Simulation summary

Q: What does DFT-PBEsol give for BaPdSn3 (Fmm2)?
A: The density of states within about 0.4 eV of the Fermi level is 0.386 states/eV per atom.

Task: estimate the DFT (LDA) result for Ca2HfP4Zr (P2/m).
Answer: density of states within about 0.4 eV of the Fermi level 0.173 states/eV per atom

Task: estimate the OFR2 result for As2Co4GeSiY2 (Amm2).
Answer: density of states within about 0.4 eV of the Fermi level 0.556 states/eV per atom, spin polarisation near the Fermi level 16.21 % and largest spin moment on one atom 0.664 μB

Task: estimate the DFT-r2SCAN result for AlZn3 (Pm-3m).
Answer: density of states within about 0.4 eV of the Fermi level 0.295 states/eV per atom